DFT results

According to PBEsol, Si: the Si(001) surface with 2 P, 1 Si and 1 H added, structure bccd73 has an E_rel (start = 0) of -0.22 eV.
According to PBEsol, HfO2: monoclinic HfO2 with 1 F, 3 O and 1 Si added, and 1 Hf removed, in charge state −1, structure 1774ff has an E_rel (start = 0) of 1.26 eV.
At the PBEsol level, GaN: GaN with 1 C, 1 Mg and 1 H added, and 1 Ga and 1 N removed, in charge state −1, structure b07aed shows an E_rel (start = 0) of -0.73 eV.
At the r2SCAN level, In2O3: In2O3 with 1 N and 2 Sn added, and 2 In removed, in charge state +1, structure 574de1 shows an E_rel (start = 0) of -0.47 eV.
According to PBEsol, Al2O3: α-Al2O3 with 2 N added and 1 O removed, in charge state −2, structure 3e4474 has an E_rel (start = 0) of -0.11 eV.